tetragonal Hf$_3$TiO$_8$ (I-42m), Ti$_\text{Hf}$ defect, 4d site at (0, 0.5, 0.25) by r2SCAN with HSE06 band edges (remark: further charges may be stable) → zero-phonon transition energy for hole capture by the q = -1 defect 4.23 eV, classical barrier height E$_b$ for nonradiative h⁺ capture at q = -1 2.94 eV, PL peak position for radiative hole capture by the -1 charge state 3.30 eV
Sr4Nb2O9 (P63/m), W on Nb's site by r2SCAN with HSE06 band edges → zero-phonon transition energy for hole capture by the q = 0 defect 4.11 eV, relaxation energy for hole capture in charge state 0 1.15 eV, average phonon energy ⟨ħω⟩ for hole trapping at a defect of charge 0 69 meV, lower limit of the Huang-Rhys parameter for hole capture at q = 0 16.6, classical barrier height E$_b$ for nonradiative h⁺ capture at q = 0 1.91 eV, PL peak position for radiative hole capture by the 0 charge state 2.96 eV